| Compound | Space group | System | Method | Remark | Average electron effective mass [m_e] |
|---|---|---|---|---|---|
| BaSr2Sn3O9 | P4/mmm | +1.5% biaxial strain in the (001) plane | PBE | - | 0.15 |
| GeSb2S4 | R3m | +1% uniaxial strain along [0001] | rVV10 | doubtful: the gap is so narrow that the bands may be inverted | 1.14 |
| Pb2YNbO6 | #225 | - | PBEsol | - | 0.27 |
| Sr2SeSO2 | #9 | +2% biaxial strain in the (001) plane | PBEsol | - | 0.77 |
| Ba3ZrTi2O9 | #35 | at 7.5 GPa | PBEsol | - | 0.58 |
| TiSiC2 | #186 | -4.5% uniaxial strain along [1-100] | GLLB-SC | - | 0.50 |
| ordered Ba0.5Sr0.5TiO3 | #123 | on the lattice of BaSrHf2O6 | PBE | doubtful | 0.68 |
| ordered ZnS0.5Se0.5 | #115 | +1% biaxial strain in the (001) plane | PBEsol | - | 0.12 |
| Cs3KRb2Cl3Br3 | #35 | +2.4% biaxial strain in the (010) plane | r2SCAN | - | 0.36 |
| ordered InGa0.5Al0.5O3 | #8 | - | PBEsol | - | 0.21 |
| Sr3PCl3 | #221 | - | RPBE+D3 | - | 0.47 |
| GaAl2Sb3 | #44 | - | PBEsol | - | 0.15 |
| GaBN2 | #156 | - | SCAN | - | 0.35 |
| cubic perovskite PbSnO3 | #221 | - | PBEsol | - | 0.24 |
| TiSiO4 | #5 | +1% biaxial strain in the (001) plane | MS2 | doubtful | 7.02 |
| MgZn6O7 | Imm2 | +3% biaxial strain in the (001) plane, other dimensions held | PBE+D3(BJ) | - | 0.17 |
| TaNbO5 | #6 | -0.75% biaxial strain in the (001) plane | PBEsol | doubtful | 0.71 |
| BeHg2Mg2Te5 | #160 | - | PBE | doubtful: the gap is so narrow that the bands may be inverted | 0.04 |
| CdI2 | - | two-dimensional (2D) nanosheet, +2% biaxial strain in its plane | PBE | - | 0.52 |
| alpha-Rh2O3 | - | +3% biaxial strain in the (0001) plane | r2SCAN+D3(BJ) | - | 2.02 |
| Ga6TeSe2S3 | - | two-dimensional (2D) nanosheet, +1.6% uniaxial strain along a shortest lattice vector | PBEsol | - | 0.18 |
| marcasite-type FeP2 | - | - | PBEsol | doubtful | 1.23 |
| ordered Hf0.75Zr0.25O2 | #111 | -2.25% biaxial strain in the (001) plane | WC | - | 0.98 |
| ordered In0.5Al0.5N | #160 | -1.6% uniaxial strain along [0001] | PBE+D3 | - | 0.13 |
| CsRbCd2F6 | Fm-3m | +2% uniaxial strain along [111] | RPBE | - | 0.43 |
| Pd3Nb2S8 | #55 | on the lattice of Pd3Nb2Se8 | BLYP | doubtful: a control may not isolate what it is meant to, or may not be quite as described | 0.82 |
| ordered In0.75Ga0.25Se | #156 | +0.5% uniaxial strain along [0001] | LDA | doubtful: the gap is so narrow that the bands may be inverted | 0.06 |
| Ge3ZrHf2O9 | P4/mmm | - | LDA | doubtful | 0.27 |
| ordered SrHf0.5Ti0.5O3 | #25 | +2% uniaxial strain along [010], other dimensions held | PBEsol | - | 1.79 |
| BaPbZr2O6 | #38 | - | PBEsol+U | - | 0.64 |
| AlGa2PAs2 | #44 | - | PBE | - | 0.07 |
| Bi4Ti3O12 | #12 | +0.8% biaxial strain in the (001) plane | LDA | - | 0.44 |